Computed values

| Crystal | Case | Method | Remark | Binding energy E_b ((Ca(Hf)-Mg(Hf))^{×} from Ca(Hf)^{×} + Mg(Hf)^{×}, positive means attraction) [eV] |
|---|---|---|---|---|
| monoclinic hafnia | nearest-neighbor Ca(Hf)–Mg(Hf) pair | HSE06 | the host may rearrange around Ca_Hf–Mg_Hf(0); the host may rearrange around Ca_Hf(0) | 1.07 |